Simulation summary

V$_4$C$_3$ (Cmmm); TM; mean density of states in a window of roughly ±0.4 eV centred on E$_F$ 0.588 states/eV per atom